When ordered In0.5Ga0.5Te (space group No. 187) is calculated with PBE+D3(BJ), the lowest Γ-point phonon frequency excluding acoustic modes (imaginary reported as negative) is 20.07 cm⁻¹.
We ran PBE on ordered MgS0.5Se0.5 (space group No. 123) (+1.5% uniaxial strain along [110]) and found that its lowest Γ-point phonon frequency excluding acoustic modes (imaginary reported as negative) is 97.29 cm⁻¹.
We ran PBEsol on a two-dimensional structure of VSe2 and found that its lowest Γ-point phonon frequency excluding acoustic modes (imaginary reported as negative) is 122.2 cm⁻¹.
When hexagonal CdS is calculated with PBE+D3, the lowest Γ-point phonon frequency excluding acoustic modes (imaginary reported as negative) is 34.09 cm⁻¹.